Relaxed structures from a DFT study of Zr substituting for Cu at the (211) twin boundary in θ-CuAl2

They can include metastable forms and reference structures, such as a clean host or a free molecule. Learned potentials proposed many of the starting structures, and made any amorphous part.

A periodic cell (Al96Cu47Zr), relaxed in r2SCAN with the first 24 atoms held:
144
Lattice="6.8402 -4.8015 0 1.689 9.603 0 0 0 28.1067" pbc="T T T"
Cu 1.464 2.077 0.713
Cu 2.308 6.878 0.713
Al 4.456 -0.753 1.02
Al 5.3 4.048 1.02
Al 5.98 -3.622 1.318
Al 6.825 1.18 1.318
Al 1.536 -0.371 1.495
Al 2.381 4.43 1.495
Al 3.8 1.877 1.702
Al 4.644 6.678 1.702
Cu 6.787 -1.255 1.821
Cu 7.631 3.546 1.821
Cu 1.587 2.341 26.371
Cu 2.431 7.142 26.371
Al 5.429 0.671 26.752
Al 6.273 5.473 26.752
Al 0.71 0.084 27.033
Al 1.554 4.885 27.033
Al 2.979 -1.721 27.088
Al 3.823 3.08 27.088
Al 6.177 -1.979 27.387
Al 7.022 2.823 27.387
Cu 3.087 0.707 27.653
Cu 3.932 5.509 27.653
Cu 5.314 0.307 3.046
Cu 6.157 5.108 3.046
Al 1.443 2.066 3.256
Al 2.285 6.866 3.257
Al 5.293 -2.176 3.689
Al 2.997 -0.55 3.671
Al 6.135 2.624 3.69
Al 3.839 4.251 3.671
Al 7.614 -0.07 3.988
Al 8.456 4.736 3.986
Cu 3.784 1.782 4.223
Cu 4.628 6.586 4.219
Cu 2.264 3.251 5.381
Cu 3.106 8.053 5.375
Al 5.272 0.262 5.591
Al 6.109 5.06 5.59
Al 6.77 -2.386 5.907
Al 7.613 2.414 5.91
Al 2.267 0.787 6.028
Al 3.116 5.591 6.027
Al 3.766 -1.848 6.309
Al 4.611 2.95 6.318
Cu 7.606 -0.055 6.533
Cu 8.444 4.743 6.526
Cu 5.251 -3.376 7.691
Cu 6.098 1.425 7.697
Al 2.247 3.213 7.925
Al 3.086 8.009 7.912
Al 6.073 -1.048 8.307
Al 3.753 0.579 8.256
Al 6.915 3.754 8.312
Al 4.595 5.375 8.259
Al 0.754 1.088 8.629
Al 1.596 5.889 8.65
Cu 3.729 -1.894 8.837
Cu 4.58 2.911 8.851
Cu 2.233 -0.444 10.036
Cu 3.085 4.367 10.055
Al 5.214 -3.414 10.209
Al 6.077 1.416 10.236
Al 0.755 3.535 10.519
Al 1.591 8.325 10.522
Al 3.114 1.89 10.685
Al 3.959 6.691 10.698
Al 4.56 -0.688 10.941
Al 5.393 4.106 10.985
Cu 0.716 1.032 11.153
Cu 1.563 5.837 11.182
Cu 6.029 -2.198 12.195
Cu 6.91 2.64 12.266
Al 2.239 -0.516 12.579
Al 3.039 4.278 12.635
Al 4.663 1.805 12.936
Al 7.014 0.063 13.045
Al 5.469 6.587 13.014
Al 7.886 4.871 13.083
Al 1.493 2.105 13.165
Al 2.385 6.983 13.171
Cu 4.549 -0.636 13.522
Cu 5.342 4.173 13.573
Cu 6.006 -2.3 14.572
Cu 6.702 2.535 14.686
Al 3.165 0.835 14.981
Al 3.907 5.594 15.13
Cu 1.469 5.737 15.213
Al 1.442 3.353 15.433
Al 5.93 0.166 15.533
Cu 0.706 0.882 15.456
Al 6.766 4.846 15.55
Al 3.715 -1.854 15.634
Al 2.317 8.023 15.624
Al 4.486 3.046 15.861
Al 5.941 -2.713 16.948
Cu 2.326 -0.276 16.984
Al 7.041 2.311 17.209
Al 2.127 2.032 17.641
Zr 2.487 4.793 17.619
Al 4.494 0.791 17.692
Al 5.404 5.393 17.794
Al 8.49 4.6 18.04
Al 3.505 7.247 17.966
Al 6.688 -0.564 18.164
Cu 4.143 -1.592 18.263
Cu 4.676 3.11 18.378
Cu 5.524 -3.213 19.406
Cu 6.241 1.561 19.47
Al 2.417 -0.175 19.624
Al 1.79 7.141 19.977
Al 1.027 2.397 20.057
Al 6.331 4.012 20.13
Al 3.606 4.622 20.112
Al 5.366 -0.745 20.397
Al 3.932 1.852 20.493
Cu 0.995 4.845 20.509
Al 4.964 6.888 20.46
Cu 0.087 0.07 20.614
Cu 3.264 8.211 21.78
Cu 2.431 3.395 21.885
Al 5.498 -3.155 22.047
Al 6.304 1.591 22.031
Al 4.816 4.241 22.445
Al 2.424 5.899 22.438
Al 3.854 -0.505 22.492
Al 1.586 1.075 22.457
Al 7.76 3.752 22.746
Al 6.958 -1.017 22.778
Cu 3.95 1.94 23.029
Cu 4.787 6.762 22.987
Cu 5.429 0.504 24.202
Cu 6.261 5.319 24.166
Al 3.264 8.281 24.327
Al 2.448 3.497 24.368
Al 6.898 -3.409 24.632
Al 7.748 1.396 24.617
Al 4.549 -1.817 24.855
Al 5.397 2.976 24.869
Al 3.079 0.781 25.119
Al 3.929 5.611 25.104
Cu 6.922 -0.927 25.322
Cu 7.756 3.875 25.302

A periodic cell (Al96Cu47Zr), relaxed in r2SCAN with the first 24 atoms held:
144
Lattice="6.8402 -4.8015 0 1.689 9.603 0 0 0 28.1067" pbc="T T T"
Cu 1.464 2.077 0.713
Cu 2.308 6.878 0.713
Al 4.456 -0.753 1.02
Al 5.3 4.048 1.02
Al 5.98 -3.622 1.318
Al 6.825 1.18 1.318
Al 1.536 -0.371 1.495
Al 2.381 4.43 1.495
Al 3.8 1.877 1.702
Al 4.644 6.678 1.702
Cu 6.787 -1.255 1.821
Cu 7.631 3.546 1.821
Cu 1.587 2.341 26.371
Cu 2.431 7.142 26.371
Al 5.429 0.671 26.752
Al 6.273 5.473 26.752
Al 0.71 0.084 27.033
Al 1.554 4.885 27.033
Al 2.979 -1.721 27.088
Al 3.823 3.08 27.088
Al 6.177 -1.979 27.387
Al 7.022 2.823 27.387
Cu 3.087 0.707 27.653
Cu 3.932 5.509 27.653
Cu 5.314 0.275 3.047
Cu 6.156 5.078 3.044
Al 1.431 2.016 3.248
Al 2.275 6.82 3.244
Al 5.286 -2.213 3.689
Al 2.988 -0.616 3.666
Al 6.13 2.59 3.687
Al 3.832 4.185 3.668
Al 7.614 -0.121 3.997
Al 8.459 4.68 3.992
Cu 3.776 1.713 4.22
Cu 4.618 6.512 4.224
Cu 2.255 3.16 5.372
Cu 3.096 7.954 5.37
Al 5.255 0.16 5.58
Al 6.097 4.948 5.57
Al 6.764 -2.513 5.907
Al 7.597 2.287 5.906
Al 2.253 0.691 6.017
Al 3.1 5.489 6.032
Al 3.766 -1.958 6.309
Al 4.604 2.827 6.326
Cu 7.588 -0.186 6.53
Cu 8.43 4.607 6.52
Cu 5.232 -3.53 7.665
Cu 6.084 1.27 7.701
Al 2.225 3.04 7.905
Al 3.057 7.832 7.9
Al 3.735 0.4 8.231
Al 4.579 5.189 8.247
Al 6.065 -1.21 8.315
Al 6.895 3.609 8.309
Al 0.721 0.929 8.624
Al 1.566 5.693 8.672
Cu 3.724 -2.075 8.826
Cu 4.56 2.717 8.861
Cu 2.204 -0.624 9.971
Cu 3.048 4.13 10.045
Al 5.22 -3.588 10.213
Al 6.024 1.174 10.237
Al 0.69 3.288 10.532
Al 1.541 8.088 10.491
Al 3.901 6.465 10.602
Al 3.066 1.669 10.706
Al 4.56 -0.944 10.973
Al 5.409 3.898 10.975
Cu 0.692 0.841 11.153
Cu 1.541 5.576 11.199
Cu 6.853 2.352 12.276
Cu 6.035 -2.469 12.381
Al 2.144 -0.897 12.37
Al 3.057 3.978 12.59
Al 5.42 6.411 12.82
Al 6.772 -0.15 12.885
Al 7.866 4.544 12.933
Al 4.628 1.67 12.97
Al 2.216 6.533 13.301
Al 1.488 1.724 13.351
Cu 4.376 -0.823 13.585
Cu 5.398 4.078 13.559
Cu 7.145 2.776 14.73
Cu 6.313 -1.913 14.802
Zr 3.073 8.461 15.017
Al 4.164 5.669 15.105
Al 3.478 0.83 15.211
Al 1.927 3.762 15.151
Al 7.074 5.195 15.453
Al 6.314 0.454 15.581
Al 4.846 3.028 15.781
Al 4.039 -1.839 15.91
Cu 1.826 6.107 15.928
Al 0.993 1.428 15.985
Cu 3.319 4.594 17.146
Cu 2.489 -0.066 17.289
Al 7.21 2.832 17.279
Al 6.287 -1.867 17.48
Al 5.667 5.479 17.747
Al 3.347 7.138 17.7
Al 4.812 0.68 17.797
Al 2.538 2.371 17.935
Al 1.024 4.984 18.104
Al 0.128 0.119 18.15
Cu 4.886 3.167 18.32
Cu 3.969 -1.656 18.407
Cu 5.493 -3.134 19.529
Cu 6.354 1.69 19.489
Al 3.337 4.666 19.708
Al 2.499 -0.108 19.773
Al 1.87 7.317 19.97
Al 0.964 2.53 20.086
Al 5.491 -0.647 20.178
Al 6.321 4.148 20.154
Al 4.003 2.019 20.457
Al 4.805 6.772 20.453
Cu 0.133 0.179 20.676
Cu 0.991 5.016 20.658
Cu 2.47 3.523 21.843
Cu 3.305 8.31 21.838
Al 5.465 -3.087 22.073
Al 6.313 1.725 22.054
Al 3.954 -0.447 22.387
Al 4.809 4.356 22.373
Al 2.478 5.991 22.438
Al 1.632 1.186 22.459
Al 6.949 -0.948 22.764
Al 7.793 3.85 22.786
Cu 3.964 2.024 22.991
Cu 4.805 6.824 22.992
Cu 5.432 0.566 24.185
Cu 6.272 5.366 24.193
Al 2.449 3.527 24.36
Al 3.289 8.329 24.359
Al 6.91 -3.375 24.618
Al 7.757 1.431 24.618
Al 4.549 -1.761 24.845
Al 5.397 3.039 24.839
Al 3.097 0.833 25.095
Al 3.938 5.636 25.096
Cu 6.923 -0.894 25.316
Cu 7.767 3.908 25.325

A periodic cell (Al96Cu47Zr), relaxed in r2SCAN with the first 24 atoms held:
144
Lattice="6.8402 -4.8015 0 1.689 9.603 0 0 0 28.1067" pbc="T T T"
Cu 1.464 2.077 0.713
Cu 2.308 6.878 0.713
Al 4.456 -0.753 1.02
Al 5.3 4.048 1.02
Al 5.98 -3.622 1.318
Al 6.825 1.18 1.318
Al 1.536 -0.371 1.495
Al 2.381 4.43 1.495
Al 3.8 1.877 1.702
Al 4.644 6.678 1.702
Cu 6.787 -1.255 1.821
Cu 7.631 3.546 1.821
Cu 1.587 2.341 26.371
Cu 2.431 7.142 26.371
Al 5.429 0.671 26.752
Al 6.273 5.473 26.752
Al 0.71 0.084 27.033
Al 1.554 4.885 27.033
Al 2.979 -1.721 27.088
Al 3.823 3.08 27.088
Al 6.177 -1.979 27.387
Al 7.022 2.823 27.387
Cu 3.087 0.707 27.653
Cu 3.932 5.509 27.653
Cu 5.332 0.278 3.045
Cu 6.179 5.089 3.048
Al 1.45 2.03 3.242
Al 2.305 6.843 3.258
Al 5.315 -2.206 3.7
Al 3.013 -0.606 3.657
Al 6.154 2.6 3.682
Al 3.864 4.207 3.651
Al 7.649 -0.112 3.976
Al 8.494 4.69 4.002
Cu 3.803 1.724 4.204
Cu 4.659 6.536 4.225
Cu 2.298 3.175 5.353
Cu 3.158 7.989 5.391
Al 5.299 0.17 5.566
Al 6.173 5.019 5.588
Al 6.811 -2.482 5.91
Al 7.672 2.333 5.876
Al 2.309 0.716 6.015
Al 3.159 5.519 6.014
Al 4.673 2.884 6.239
Al 3.813 -1.943 6.355
Cu 0.823 4.636 6.506
Cu 1.669 9.449 6.562
Cu 6.17 1.321 7.606
Cu 5.332 -3.466 7.726
Al 2.275 3.068 7.892
Al 3.175 7.899 7.965
Al 3.834 0.413 8.169
Al 4.652 5.284 8.216
Al 6.177 -1.152 8.338
Al 6.986 3.654 8.288
Al 1.69 5.757 8.631
Al 0.819 0.892 8.738
Cu 4.65 2.86 8.704
Cu 3.826 -2.014 8.927
Al 6.201 1.326 10.01
Cu 3.055 4.238 10.06
Al 5.282 -3.624 10.238
Cu 2.391 -0.591 10.18
Al 3.261 1.829 10.348
Al 0.81 3.152 10.531
Al 1.5 7.989 10.534
Al 3.978 6.445 10.639
Al 4.896 -0.833 10.998
Al 5.399 3.967 10.959
Cu 1.48 5.586 11.321
Cu 0.741 0.628 11.357
Cu 6.02 -2.619 12.354
Al 3.114 0.655 12.513
Al 3.372 8.124 12.626
Zr 5.721 1.74 12.704
Al 3.09 3.554 12.656
Al 7.515 4.335 12.876
Al 5.466 6.516 13.024
Al 7.235 -0.691 13.082
Cu 4.673 -0.772 13.61
Al 1.703 6.355 13.628
Al 1.029 1.441 13.717
Cu 5.222 4.225 13.698
Cu 6.198 -2.054 14.95
Cu 6.977 2.904 14.922
Al 3.955 5.717 15.143
Al 3.332 0.855 15.151
Al 6.212 0.483 15.413
Al 1.758 3.607 15.441
Al 2.539 8.419 15.36
Al 7.008 5.265 15.575
Al 3.872 -1.821 15.823
Al 4.684 3.023 15.812
Cu 0.903 1.275 16.11
Cu 1.684 6.115 16.08
Cu 2.388 -0.261 17.17
Cu 3.205 4.565 17.213
Al 7.048 2.83 17.43
Al 6.233 -2 17.452
Al 4.76 0.606 17.698
Al 5.526 5.431 17.78
Al 3.227 7.057 17.832
Al 2.393 2.232 17.873
Al 0.871 4.92 18.145
Al 0.044 0.108 18.164
Cu 3.883 -1.7 18.367
Cu 4.714 3.079 18.359
Cu 5.378 -3.173 19.541
Cu 6.223 1.627 19.529
Al 2.386 -0.188 19.734
Al 3.227 4.622 19.74
Al 0.875 2.48 20.066
Al 1.726 7.281 20.053
Al 5.389 -0.7 20.154
Al 6.226 4.095 20.156
Al 3.876 1.932 20.463
Al 4.723 6.744 20.459
Cu 0.044 0.148 20.685
Cu 0.891 4.96 20.688
Cu 2.393 3.476 21.84
Cu 3.237 8.274 21.838
Al 5.401 -3.099 22.069
Al 6.24 1.7 22.065
Al 3.89 -0.473 22.394
Al 1.569 1.148 22.448
Al 4.735 4.328 22.389
Al 2.41 5.951 22.455
Al 6.888 -0.975 22.792
Al 7.731 3.818 22.793
Cu 3.902 1.998 22.999
Cu 4.746 6.799 22.997
Cu 5.392 0.551 24.191
Cu 6.236 5.354 24.188
Al 2.409 3.519 24.355
Al 3.25 8.319 24.351
Al 6.884 -3.379 24.625
Al 7.725 1.424 24.631
Al 4.526 -1.779 24.838
Al 5.371 3.024 24.836
Al 3.067 0.815 25.102
Al 3.911 5.615 25.102
Cu 6.902 -0.899 25.325
Cu 7.746 3.905 25.326

A periodic cell (Al96Cu47Zr), relaxed in r2SCAN with the first 24 atoms held:
144
Lattice="6.8402 -4.8015 0 1.689 9.603 0 0 0 28.1067" pbc="T T T"
Cu 1.464 2.077 0.713
Cu 2.308 6.878 0.713
Al 4.456 -0.753 1.02
Al 5.3 4.048 1.02
Al 5.98 -3.622 1.318
Al 6.825 1.18 1.318
Al 1.536 -0.371 1.495
Al 2.381 4.43 1.495
Al 3.8 1.877 1.702
Al 4.644 6.678 1.702
Cu 6.787 -1.255 1.821
Cu 7.631 3.546 1.821
Cu 1.587 2.341 26.371
Cu 2.431 7.142 26.371
Al 5.429 0.671 26.752
Al 6.273 5.473 26.752
Al 0.71 0.084 27.033
Al 1.554 4.885 27.033
Al 2.979 -1.721 27.088
Al 3.823 3.08 27.088
Al 6.177 -1.979 27.387
Al 7.022 2.823 27.387
Cu 3.087 0.707 27.653
Cu 3.932 5.509 27.653
Cu 5.323 0.26 3.049
Cu 6.168 5.067 3.053
Al 1.436 2.004 3.241
Al 2.292 6.816 3.25
Al 5.302 -2.228 3.697
Al 2.994 -0.647 3.666
Al 6.142 2.576 3.689
Al 3.848 4.164 3.657
Al 7.638 -0.14 3.981
Al 8.477 4.661 4.012
Cu 3.788 1.676 4.218
Cu 4.643 6.492 4.238
Cu 2.279 3.118 5.353
Cu 3.126 7.925 5.393
Al 5.276 0.098 5.566
Al 6.133 4.944 5.601
Al 6.786 -2.559 5.916
Al 7.64 2.249 5.884
Al 2.283 0.648 6.028
Al 3.136 5.452 6.027
Al 4.651 2.804 6.272
Al 3.792 -2.016 6.37
Cu 7.627 -0.238 6.501
Cu 8.468 4.581 6.549
Cu 6.138 1.205 7.646
Cu 5.292 -3.571 7.75
Al 2.236 2.985 7.876
Al 3.145 7.839 7.942
Al 3.77 0.302 8.216
Al 4.62 5.178 8.238
Al 6.127 -1.247 8.333
Al 6.972 3.525 8.274
Al 1.656 5.681 8.611
Al 0.775 0.871 8.708
Cu 4.575 2.635 8.73
Cu 3.781 -2.137 8.934
Cu 3.108 4.131 9.98
Cu 2.312 -0.668 10.142
Al 6.177 1.063 10.168
Al 6.919 5.927 10.357
Al 1.707 8.041 10.443
Al 3.155 1.689 10.54
Al 0.747 3.26 10.569
Al 5.535 3.638 10.635
Al 4.104 6.363 10.839
Al 4.681 -0.942 11.011
Cu 0.735 0.877 11.22
Cu 1.643 5.592 11.185
Cu 7.09 2.409 12.269
Cu 5.804 -2.593 12.542
Al 2.93 3.837 12.52
Al 2.585 0.053 12.598
Al 6.97 -0.182 12.904
Al 4.82 1.942 12.981
Al 8.37 4.426 13.088
Zr 5.55 4.717 13.077
Al 3.36 -2.266 13.323
Al 2.392 6.44 13.436
Al 1.231 2.063 13.48
Cu 4.693 -0.347 13.746
Cu 7.149 2.973 14.724
Cu 6.287 -1.775 14.888
Al 3.302 1.153 15.2
Al 4.247 5.88 15.333
Al 1.837 3.838 15.375
Al 2.796 8.508 15.382
Al 7.129 5.442 15.452
Al 6.266 0.666 15.554
Al 4.843 3.287 15.674
Al 4.013 -1.5 15.923
Cu 1.811 6.263 15.949
Cu 0.948 1.444 15.961
Cu 2.425 -0.048 17.204
Cu 3.266 4.718 17.209
Al 7.134 2.946 17.318
Al 6.319 -1.849 17.415
Al 5.647 5.569 17.749
Al 4.766 0.769 17.761
Al 2.434 2.413 17.822
Al 3.291 7.207 17.836
Al 0.089 0.264 18.086
Al 0.959 5.096 18.101
Cu 4.807 3.235 18.293
Cu 3.937 -1.543 18.393
Cu 5.449 -3.045 19.498
Cu 6.292 1.771 19.493
Al 2.432 -0.032 19.745
Al 3.291 4.741 19.728
Al 0.938 2.585 20.043
Al 1.775 7.393 20.034
Al 6.271 4.226 20.142
Al 5.444 -0.57 20.162
Al 3.95 2.081 20.432
Al 4.779 6.858 20.447
Cu 0.084 0.253 20.658
Cu 0.938 5.064 20.652
Cu 2.433 3.572 21.823
Cu 3.274 8.372 21.829
Al 5.431 -3.032 22.055
Al 6.272 1.769 22.053
Al 3.927 -0.406 22.379
Al 1.598 1.242 22.434
Al 4.774 4.397 22.374
Al 2.445 6.041 22.434
Al 6.919 -0.905 22.765
Al 7.764 3.895 22.77
Cu 3.933 2.065 22.986
Cu 4.778 6.864 22.986
Cu 5.414 0.597 24.182
Cu 6.259 5.397 24.185
Al 2.417 3.552 24.353
Al 3.267 8.353 24.358
Al 6.902 -3.359 24.617
Al 7.744 1.443 24.617
Al 4.54 -1.738 24.835
Al 5.386 3.065 24.833
Al 3.087 0.853 25.089
Al 3.931 5.652 25.088
Cu 6.909 -0.881 25.32
Cu 7.756 3.92 25.319

A slab (Al96Cu47Zr), relaxed in r2SCAN with the first 24 atoms held:
144
Lattice="6.8402 -4.8015 0 1.689 9.603 0 0 0 39.64" pbc="T T F"
Cu 1.571 2.317 17.955
Cu 2.416 7.118 17.955
Al 5.417 0.649 18.338
Al 6.262 5.45 18.338
Al 0.703 0.057 18.611
Al 1.547 4.858 18.611
Al 2.96 -1.743 18.666
Al 3.805 3.059 18.666
Al 6.166 -2.003 18.966
Al 7.01 2.799 18.966
Cu 3.075 0.682 19.226
Cu 3.92 5.484 19.226
Cu 1.445 2.041 20.403
Cu 2.289 6.843 20.403
Al 4.431 -0.789 20.708
Al 5.276 4.013 20.708
Al 5.963 -3.666 20.989
Al 6.808 1.135 20.989
Al 1.511 -0.405 21.178
Al 2.356 4.396 21.178
Al 3.778 1.839 21.382
Al 4.623 6.64 21.382
Cu 6.763 -1.296 21.505
Cu 7.607 3.505 21.505
Cu 6.271 -1.97 6.477
Cu 7.115 2.832 6.477
Al 3.358 1.129 6.883
Al 4.202 5.931 6.881
Al 6.202 0.48 6.98
Al 7.047 5.282 6.979
Al 2.552 8.339 7.05
Al 1.706 3.538 7.051
Al 4.049 -1.523 7.245
Al 4.895 3.279 7.245
Cu 0.911 1.223 7.469
Cu 1.755 6.024 7.469
Cu 2.388 -0.255 8.72
Cu 3.233 4.547 8.719
Al 6.265 -2.078 8.967
Al 7.11 2.723 8.967
Al 4.765 0.572 9.3
Al 5.609 5.374 9.299
Al 2.395 2.206 9.424
Al 3.239 7.007 9.422
Al 0.067 0.078 9.653
Al 0.912 4.88 9.654
Cu 3.915 -1.743 9.847
Cu 4.759 3.059 9.848
Cu 5.395 -3.215 11.069
Cu 6.24 1.587 11.07
Al 2.408 -0.233 11.268
Al 3.252 4.569 11.268
Al 0.89 2.429 11.591
Al 1.735 7.231 11.591
Al 5.386 -0.743 11.686
Al 6.23 4.059 11.687
Al 3.902 1.908 11.992
Al 4.747 6.709 11.992
Cu 0.051 0.099 12.217
Cu 0.897 4.901 12.218
Cu 2.396 3.43 13.383
Cu 3.241 8.232 13.382
Al 5.397 -3.158 13.615
Al 6.242 1.644 13.615
Al 3.894 -0.512 13.932
Al 4.739 4.29 13.933
Al 1.566 1.107 13.998
Al 2.409 5.908 14.001
Al 6.887 -1.024 14.344
Al 7.732 3.778 14.344
Cu 3.903 1.959 14.55
Cu 4.747 6.761 14.551
Cu 5.386 0.512 15.752
Cu 6.231 5.313 15.752
Al 2.4 3.475 15.913
Al 3.246 8.277 15.913
Al 6.879 -3.411 16.192
Al 7.723 1.39 16.193
Al 4.512 -1.813 16.406
Al 5.358 2.989 16.405
Al 3.058 0.783 16.672
Al 3.902 5.585 16.669
Cu 6.893 -0.93 16.894
Cu 7.74 3.872 16.894
Cu 5.309 0.251 22.735
Cu 6.151 5.059 22.739
Al 1.432 1.999 22.943
Al 2.281 6.811 22.946
Al 2.982 -0.626 23.35
Al 5.288 -2.235 23.387
Al 6.135 2.571 23.386
Al 3.832 4.177 23.35
Al 7.62 -0.138 23.681
Al 8.458 4.66 23.699
Cu 3.785 1.696 23.912
Cu 4.628 6.507 23.934
Cu 2.273 3.154 25.062
Cu 3.125 7.969 25.089
Al 5.279 0.156 25.279
Al 6.134 4.973 25.297
Al 6.78 -2.504 25.615
Al 7.631 2.314 25.604
Al 2.297 0.691 25.743
Al 3.127 5.492 25.739
Al 3.786 -1.956 26.041
Al 4.633 2.846 25.993
Cu 7.619 -0.184 26.223
Cu 8.475 4.628 26.267
Cu 5.291 -3.499 27.424
Cu 6.134 1.303 27.361
Al 2.261 3.05 27.599
Al 3.134 7.907 27.668
Al 3.776 0.43 28.014
Al 4.642 5.214 27.958
Al 6.14 -1.172 28.076
Al 6.998 3.61 28.067
Al 1.689 5.729 28.323
Al 0.78 0.928 28.429
Cu 4.594 2.733 28.518
Cu 3.769 -2.047 28.572
Cu 3.118 4.164 29.708
Cu 2.305 -0.578 29.835
Al 6.216 1.256 29.811
Al 5.267 -3.579 29.982
Al 0.837 3.256 30.3
Al 3.983 6.487 30.363
Al 1.528 8.086 30.399
Al 4.737 -0.919 30.608
Al 5.477 3.9 30.613
Al 3.443 1.673 30.689
Cu 1.599 5.617 30.923
Cu 0.739 0.798 30.985
Cu 6.059 -2.436 32.147
Al 3.118 4.031 32.205
Al 2.445 -0.516 32.41
Zr 6.487 2.065 32.51
Al 7.562 4.698 32.652
Al 5.392 6.674 32.72
Al 2.565 6.85 32.914
Al 7.357 -0.463 32.987
Cu 4.88 -0.374 32.983
Al 1.439 1.926 33.064
Cu 5.194 4.245 33.335
Al 3.926 1.805 33.627

A slab (Al96Cu47Zr), relaxed in r2SCAN with the first 24 atoms held:
144
Lattice="6.8402 -4.8015 0 1.689 9.603 0 0 0 39.64" pbc="T T F"
Cu 1.571 2.317 17.955
Cu 2.416 7.118 17.955
Al 5.417 0.649 18.338
Al 6.262 5.45 18.338
Al 0.703 0.057 18.611
Al 1.547 4.858 18.611
Al 2.96 -1.743 18.666
Al 3.805 3.059 18.666
Al 6.166 -2.003 18.966
Al 7.01 2.799 18.966
Cu 3.075 0.682 19.226
Cu 3.92 5.484 19.226
Cu 1.445 2.041 20.403
Cu 2.289 6.843 20.403
Al 4.431 -0.789 20.708
Al 5.276 4.013 20.708
Al 5.963 -3.666 20.989
Al 6.808 1.135 20.989
Al 1.511 -0.405 21.178
Al 2.356 4.396 21.178
Al 3.778 1.839 21.382
Al 4.623 6.64 21.382
Cu 6.763 -1.296 21.505
Cu 7.607 3.505 21.505
Cu 6.272 -1.972 6.477
Cu 7.116 2.83 6.478
Al 3.359 1.128 6.883
Al 4.203 5.93 6.884
Al 6.202 0.478 6.981
Al 7.048 5.28 6.98
Al 1.707 3.536 7.052
Al 2.551 8.337 7.052
Al 4.051 -1.524 7.246
Al 4.895 3.277 7.246
Cu 0.912 1.221 7.471
Cu 1.755 6.022 7.472
Cu 2.389 -0.257 8.72
Cu 3.233 4.545 8.72
Al 6.266 -2.081 8.967
Al 7.11 2.721 8.968
Al 4.765 0.57 9.3
Al 5.609 5.372 9.3
Al 2.396 2.204 9.424
Al 3.24 7.005 9.425
Al 0.068 0.077 9.654
Al 0.912 4.877 9.654
Cu 3.915 -1.745 9.848
Cu 4.76 3.057 9.848
Cu 5.396 -3.217 11.07
Cu 6.24 1.584 11.071
Al 2.408 -0.236 11.268
Al 3.252 4.566 11.269
Al 0.891 2.428 11.591
Al 1.735 7.228 11.591
Al 5.387 -0.746 11.687
Al 6.231 4.056 11.686
Al 3.903 1.906 11.992
Al 4.747 6.707 11.992
Cu 0.053 0.097 12.218
Cu 0.897 4.898 12.218
Cu 2.397 3.428 13.383
Cu 3.241 8.229 13.382
Al 5.397 -3.161 13.615
Al 6.243 1.641 13.616
Al 3.895 -0.515 13.932
Al 4.74 4.287 13.93
Al 1.565 1.105 13.999
Al 2.409 5.906 13.999
Al 6.888 -1.026 14.344
Al 7.732 3.775 14.344
Cu 3.903 1.956 14.551
Cu 4.747 6.758 14.551
Cu 5.386 0.509 15.75
Cu 6.231 5.311 15.748
Al 2.402 3.474 15.913
Al 3.245 8.274 15.912
Al 6.879 -3.413 16.193
Al 7.723 1.389 16.193
Al 4.513 -1.815 16.405
Al 5.358 2.986 16.404
Al 3.059 0.781 16.672
Al 3.904 5.583 16.673
Cu 6.894 -0.93 16.895
Cu 7.738 3.871 16.896
Cu 5.307 0.251 22.741
Cu 6.153 5.052 22.739
Al 1.436 2.011 22.946
Al 2.282 6.811 22.949
Al 3.825 4.182 23.35
Al 5.291 -2.237 23.385
Al 2.985 -0.623 23.351
Al 6.134 2.566 23.382
Al 7.615 -0.131 23.69
Al 8.463 4.669 23.688
Cu 3.782 1.711 23.92
Cu 4.633 6.507 23.919
Cu 2.272 3.166 25.084
Cu 3.126 7.97 25.078
Al 5.268 0.162 25.288
Al 6.127 4.967 25.294
Al 6.771 -2.492 25.622
Al 7.627 2.311 25.612
Al 2.279 0.698 25.729
Al 3.125 5.505 25.725
Al 3.793 -1.975 26.036
Al 4.621 2.852 26.04
Cu 7.609 -0.168 26.239
Cu 8.465 4.64 26.237
Cu 5.299 -3.513 27.445
Cu 6.097 1.301 27.396
Al 2.263 3.098 27.634
Al 3.132 7.901 27.623
Al 3.762 0.423 27.925
Al 6.948 3.627 28.041
Al 4.616 5.249 27.953
Al 6.124 -1.169 28.068
Al 1.608 5.787 28.327
Al 0.79 0.937 28.407
Cu 3.794 -2.055 28.589
Cu 4.625 2.801 28.604
Cu 3.076 4.274 29.732
Cu 2.282 -0.601 29.756
Al 6.068 1.22 29.927
Al 5.298 -3.636 30.022
Al 3.1 1.728 30.241
Al 1.597 8.181 30.228
Al 0.781 3.332 30.281
Al 3.968 6.583 30.381
Al 4.677 -1.006 30.697
Cu 1.506 5.763 30.844
Al 5.339 3.904 30.854
Cu 0.823 0.833 31.035
Cu 6.258 -2.499 32.234
Cu 6.803 2.32 32.167
Al 3.114 4.651 32.251
Al 2.392 -0.642 32.366
Al 4.555 1.212 32.448
Al 7.535 4.645 32.544
Al 6.938 -0.16 32.647
Al 2.052 2.234 32.791
Al 5.367 6.293 32.77
Al 2.304 7.112 32.863
Cu 4.64 -1.073 33.183
Zr 5.044 3.599 33.744
